r2SCAN gives Nb2Ni2Pt (P4/mbm) a field gradient Vzz (Nb) of -4.50 ×10²¹ V/m², a field gradient's asymmetry (Nb) of 0.56, a quadrupole coupling size (Nb) of 34.8 MHz, a highest NQR line (Nb) of 5.65 MHz, a field gradient Vzz (Ni) of 5.02 ×10²¹ V/m² and a field gradient's asymmetry (Ni) of 0.21. r²SCAN+rVV10 gives Ba8BiSb3Br4 (R-3m) a volume of 41.8 Å³ per atom. r²SCAN+U shifted to the HSE06 gap predicts that Li3FeO2F2 (P2/c) has a refractive index at long wavelengths of 1.74, an electronic permittivity of 3.03, a refractive index at 589 nm of 1.78, a birefringence at long wavelengths of 0.126, a birefringence at 589 nm of 0.151 and a Abbe number of 24. r²SCAN+rVV10 shifted to the HSE06 gap predicts that LiTlThS3 (Cmcm) has a refractive index at 589 nm (along a) of 2.71, a refractive index at 589 nm (along b) of 2.57 and a refractive index at 589 nm (along c) of 2.59. r2SCAN predicts that Li8USe6 (R-3) has an electron mass (in the ab plane) of 22 m_e and an electron mass (along c) of 7.7 m_e. r²SCAN+rVV10 predicts that lithium tetraiodoindate (LiInI4) (P21/c) has a nearest neighbours (In–I) of 2.71 Å and a nearest neighbours (Li–I) of 2.89 Å. r²SCAN+rVV10 predicts that RbKPb2Cl6 (Amm2) has an energy above hull of 63 meV/atom, a cohesive energy of 3.34 eV/atom, a density of 3.77 g/cm³ and a formation energy with spin-orbit coupling of -1.692 eV/atom. r2SCAN predicts that K2HoPuO6 (Fm-3m) has an electron density of states mass of 20 m_e, an effective density of conduction states at 300 K of 2.3e+21 per cm³, a distance to the next conduction band of its spin of 0.00 eV, a hole mass of 5.3 m_e, a hole density of states mass of 27 m_e and an effective density of valence states at 300 K of 3.6e+21 per cm³. r²SCAN+rVV10 gives C7H3AgN2O6 (P21/c) an energy above hull of 531 meV/atom, a cohesive energy of 5.02 eV/atom and a density of 2.70 g/cm³. r²SCAN+rVV10 predicts that NaTl4I5 (Immm) has a volume of 40.2 Å³ per atom. r²SCAN+rVV10 shifted to the HSE06 gap predicts that Fr3Bi2Cl9 (P-3m1) has an onset of direct absorption at 1 per μm of 3.90 eV, a calculated onset above band gap of 0.03 eV, an onset of direct absorption at 10 per μm of 4.20 eV, a direct absorption at 589 nm of 0.00 per μm and an efficiency of an ideal solar cell 0.5 μm thick by direct absorption of 0.1 %. r2SCAN gives Hf2Cu2Ga (P4/mbm) a quadrupole coupling size (Cu) of 13.3 MHz, a highest NQR line (Cu) of 7.64 MHz, a field gradient Vzz (Ga) of 3.73 ×10²¹ V/m², a field gradient's asymmetry (Ga) of 0.00, a quadrupole coupling size (Ga) of 15.4 MHz and a highest NQR line (Ga) of 7.72 MHz.